Calculations on NaLiB2F8 (#164) with PBE yield a theoretical band gap of 7.95 eV.

Calculations on lead fluoroberyllate (PbBeF4) (#85) with r2SCAN+rVV10 yield a theoretical band gap of 5.32 eV.

With HSE06, we obtain for LiTl2AlCl6 (Fm-3m) a theoretical band gap of 5.18 eV.

Calculations on RbMgVO4 (P63) with r²SCAN yield a theoretical band gap of 4.24 eV.

Calculations on CdCsSb (#63) with HSEsol yield a theoretical band gap of 0.00 eV.

Calculations on HgCH4 (#11) with HSE06 yield a theoretical band gap of 3.00 eV.

Calculations on AuBiCs2F6 (#225) with HSE06 yield a theoretical band gap of 2.73 eV.

With r2SCANh, we obtain for TaLu2LiO6 (#146) a theoretical band gap of 5.87 eV.